Simulation summary

r2SCAN+rVV10 gives a free-standing (-111) film of 6 cation layers cut from monoclinic (P21/c) ZrO2 (bare, doped with 2 Sm for Zr and 1 O vacancy per 44 Å² cell, dopants in the middle layers) (remark: not checked against measurements) a solution energy of Sm taking up bixbyite Sm2O3 and giving off monoclinic ZrO2 of 0.715 eV per Sm and a vacuum-level step change abs(ΔE_vac(doped) − ΔE_vac(undoped)) of 0.51 eV.